{"compound": "La-doped wurtzite Al0.75Sc0.25N with La on 16.7% of cation sites", "system": "zero stress, one Al28Sc12La8N48 special quasirandom structure (SQS)", "method": "r²SCAN+rVV10", "effective coordination number of Al": 3.9, "mean bond length of Al [Å]": 1.923, "effective coordination number of La": 4.1, "mean bond length of La [Å]": 2.344, "effective coordination number of Sc": 4.0, "mean bond length of Sc [Å]": 2.107}
{"compound": "interstitial H in amorphous In-Ga-Zn oxide (In:Ga:Zn = 1:4:1)", "system": "174-atom sample no. 1, Fermi level at the conduction band minimum, against ½H2", "method": "HISS", "remark": "a learned potential made the glass; not checked against measurements; includes a lasting rearrangement of the glass", "formation energy at the most stable site (charge -1, as a hydroxyl beside two trapped electrons) [eV]": -0.23}
{"compound": "lone antimony adatom on suspended monolayer 1H-MoS2 with one Mo vacancy and its entire first S coordination shell of six atoms also vacant", "method": "HSE06+rVV10 on r²SCAN+rVV10 geometries", "remark": "the same calculation in r2SCAN+rVV10 missed its lab check; the empty opening is metastable", "binding energy (at its deepest site, against the free atom, positive if bound) [eV]": 7.09, "energy relative to an adatom on the pristine sheet (at its deepest site) [eV]": -6.79}
{"compound": "an isolated pair of neutral Ti and Rb atoms", "system": "lowest electronic state found, relative to the separate atoms", "method": "scalar-relativistic LDA", "remark": "not checked against measurements", "interaction energy (0.25 Å apart) [eV]": 8648.6, "interaction energy (0.3 Å apart) [eV]": 5675.9, "interaction energy (0.35 Å apart) [eV]": 3946.0, "interaction energy (0.4 Å apart) [eV]": 2706.8, "interaction energy (0.45 Å apart) [eV]": 1908.8, "interaction energy (0.5 Å apart) [eV]": 1392.2}
{"compound": "polar orthorhombic ZrO2 (space group Pca2₁)", "system": "polar-phase (001) in-plane lattice, ε∥ = -2%, this phase in its lowest-energy epitaxial orientation", "method": "r²SCAN", "remark": "not checked against measurements", "energy relative to the polar Pca21 film [meV per formula unit]": -21.9}
{"compound": "non-crystalline In–Ga–Zn oxide with [In]:[Ga]:[Zn] = 2:1:1", "system": "O atom (bonded to 1 In, 1 Ga and 1 Zn; 2.96 Å from the defect) at an O vacancy (charge 0; the missing O was bonded to 1 In, 1 Ga and 1 Zn; nearest metals Zn at 1.5 Å, Ga at 1.7 Å, In at 2.1 Å, Ga at 2.9 Å and Zn at 3.5 Å)", "method": "HSE06 on r²SCAN geometries", "remark": "such values missed their lab check; a learned potential made the glass", "quadrupole coupling C_Q of ¹⁷O [MHz]": 4.26}
{"compound": "O vacancy in the vicinity of the a-InGaZnO4/a-Al2O3 interface", "system": "2.4 Å into the amorphous InGaZnO4 from interface 1, total charge +1, reaction: H in the O vacancy → the vacancy + H on a nearby anion", "method": "HISS", "remark": "one path at one site in one model; the reactants have a lower arrangement; not checked against measurements", "forward barrier [eV]": 1.53}
{"compound": "gaseous NiI2", "system": "name: nickel diiodide", "method": "ωB97X-D3(BJ)", "harmonic wavenumber (mode 1 of 4 in ascending order) [cm-1]": 46, "harmonic wavenumber (mode 2 of 4 in ascending order) [cm-1]": 50, "harmonic wavenumber (mode 3 of 4 in ascending order) [cm-1]": 163, "harmonic wavenumber (mode 4 of 4 in ascending order) [cm-1]": 371}
{"compound": "surface decomposition of AlCl3F* to AlCl3* + F* on the Al termination of RuAl(100)", "method": "optB88-vdW//rev-vdW-DF2", "remark": "the same calculation in rev-vdW-DF2 missed its lab check", "activation barrier from the adsorbed reactant [eV]": 0.65}
{"compound": "gas-phase dissociative ionization e⁻ + RhCp(C2H4)2 → Rh(C2H4)2⁺ + Cp + 2 e⁻", "method": "r²SCAN-D4//ωB97X-D3(BJ)", "remark": "not checked against measurements; a ground state's spin is unsure", "thermochemical threshold energy at 0 K [eV]": 10.24}
{"compound": "reaction SiH2N(C(CH3)(NCH(CH3)2))(CH(CH3)2)* → iPr-amd* + SiH2* on Ni/Si-terminated NiSi(010) (axes b < a < c)", "system": "iPr-amd: N,N'-diisopropylacetamidinate", "method": "r²SCAN+rVV10//rev-vdW-DF2", "remark": "the same calculation in rev-vdW-DF2 missed its lab check", "activation barrier from the adsorbed reactant [eV]": 0.78}
{"compound": "gas-phase dissociation Sn(nBu)Cl2 → Sn(nBu)Cl + Cl", "method": "ωB97M-V//ωB97X-D3(BJ)", "remark": "not checked against measurements", "bond dissociation energy at 0 K [eV]": 2.56}